formula  symmetry  theory  formation energy from the elements [eV per atom]  experiment
Mo3N4  R-3m, #166  r²SCAN  -0.46  -
Cu2W5V3  P4/mmm, #123  r²SCAN  0.16  -
MoNiCl6  R-3, #148  r2SCAN+U+rVV10  -0.99  -
Ga5ScAs  P21/c, #14  r²SCAN  -0.39  -
Ti5Ge  P-1, #2  r²SCAN  -0.30  -
W26S53  Cm, #8  r2SCAN+D4  -0.88  -
Zr3O  Imma, #74  r²SCAN  -1.51  -
AlPt2Li  P4/mmm, #123  r²SCAN  -1.00  -
InTe2  I4/m, #87  r2SCAN+rVV10  -0.32  -
Cr5O12  R-3c  HSE06  -1.67  Cr5O12 (Pbcn): formation enthalpy = -2888.9 kJ/mol (298 K)
Sc5Ge2  Ibam, #72  r²SCAN  -0.65  -
Mn4CsSbS3  Cmcm, #63  HSE06  -0.99  -
Zr7C2  P63/mmc  r²SCAN  -0.46  -
Au2Ga2SiO4  P1  r²SCAN  -1.75  -
V2AlAs3  Amm2  r2SCAN+rVV10  -0.58  -
IrTiF5  P-3m1, #164  r2SCAN+U  -2.69  -
NbScNi2O6  P21, #4  r2SCAN+U  -2.54  -
Ga2PtCoTe6  Pm, #6  r2SCAN+rVV10  -0.33  -
IrReTi2  P4/mmm, #123  r²SCAN  -0.82  -
Hf3P4  Cmmm  r2SCAN+rVV10  -1.13  -
Co2GeTe5  Pnnm  r2SCAN+rVV10  -0.03  -
CrTaC  P4/nmm, #129  r²SCAN  -0.43  -
VNbSrO6  P21/c, #14  r²SCAN  -2.98  -
Sc2Cd2O5  Cm, #8  r²SCAN  -2.66  -